DFT results

| Crystal | Space group | System | Theory | Result |
|---|---|---|---|---|
| PbInFe | Ima2 | - | PBEsol+DMFT | max. long-lived d moment (PM state) 1.836 μB; largest equal-time local magnetic moment of any d shell 2.333 μB; mass enhancement factor 4.457 |
| Ga₃Hg₄MgCa₂ | P4̄m2 | at the lattice parameters of Ca₂MgAu₄Ga₃ | rMS-RPBEl | D(E) averaged from about 0.2 eV below to about 0.2 eV above EF 0.375 states/eV per atom |